First-principles data

Calculations on a sheet of monoclinic ordered In0.25Ga0.75Se (P2_1/m, No. 11) (1-layer) with r²SCAN+D4 yield a formation energy of -0.62 eV per atom.

Calculations on the (111) facet of NaTl-type LiZn (film 14.0 angstroms in thickness) with DFT-PBE yield an average DOS within approximately ±0.2 eV of the Fermi level of 0.416 states/eV per atom.

Calculations on the (10-10) facet of trigonal VMoN2 (P-3m1, No. 164) (film 4.8 angstroms in thickness) with DFT-PBEsol yield a surface energy of 2.34 J/m².

Calculations on tetragonal CrCo2 (I4/mmm, No. 139) with PET-OMat-S (machine-learned potential) yield a formation energy of 0.09 eV per atom.

Calculations on orthorhombic NaLi5CdBr8 (Immm, No. 71) with SevenNet-l3i5+D3(BJ) (machine-learned potential) yield a bulk modulus B_0 of 28 GPa.

Calculations on a neutral Sn antisite on the Ag site (SnAg) in cubic Li2AgSn (Fm-3m, No. 225) (32-atom cell, μ_i = μ_i(pure element)) with PET-OMat-S (machine-learned potential) yield a formation energy of 0.08 eV.

Calculations on a neutral Ge antisite on the Pt site (GePt) (next to 2 Ge and 4 Si) in orthorhombic ordered PtGe0.5Si0.5 (Pmma, No. 51) (32-atom simulation cell) with DFT-PBE yield an average DOS within approximately ±0.4 eV of the Fermi level of 0.307 states/eV per atom.

Calculations on monoclinic ZrTaS4 (P2/m, No. 10) with PBE+D3(BJ) yield an average volume per atom of 19.9 Å3/atom.

Calculations on tetragonal ordered TiSn0.5Si0.5O4 (I-4m2, No. 119) with DFT-PBE (remark: doubtful) yield a conduction-band effective mass of 1.22 m_e.

With MACE-MPA-0 (machine-learned potential), we obtain for a sheet of ordered Zn0.5Hg0.5TiO2Cl2 (remark: doubtful: the cell and its end members may not have kept one structure) an alloy formation energy referenced to the corresponding ZnTiO2Cl2 and HgTiO2Cl2 sheets of 1.644 meV/atom.

Calculations on monoclinic ordered Ga0.5Al0.5 (Cm, No. 8) with DFT-PBEsol yield a lattice constant a of 9.766 angstrom, a lattice parameter b of 2.925 angstrom, a c-axis length of 7.809 angstrom, a calculated density of 4.738 g/cm3, a mean nearest-neighbour distance of 2.835 angstrom and a lattice parameter β (conventional cell) of 114.3 deg.

With vdW-DF2, we obtain for a sheet of trigonal HfSeTe (P3m1, No. 156) (1-layer) an average DOS within approximately ±0.2 eV of the Fermi level of 0.183 states/eV per atom.

With DFT-PBE, we obtain for a neutral vacant O site (VO) (site 6 of 6) in orthorhombic WReO6 (Cmmm, No. 65) (24-atom simulation cell) an average DOS within approximately ±0.4 eV of the Fermi level of 0.272 states/eV per atom.

With DFT-PBEsol, we obtain for Li2AuGa (F-43m) an average DOS within approximately ±0.2 eV of the Fermi level of 0.295 states/eV per atom and a mean Fermi velocity ⟨v_F⟩ of 10.39 10⁵ m/s.

Calculations on a neutral H interstitial in wurtzite CdTe (P63mc) (36-atom cell, Te-rich) with MACE-MPA-0 (machine-learned potential) yield a formation energy of 1.25 eV.

Calculations on a sheet of trigonal ordered InSe0.5S0.5 (P3m1, No. 156) (4-layer) with r²SCAN+D3(BJ) (remark: doubtful) yield an ionisation energy of 5.76 eV.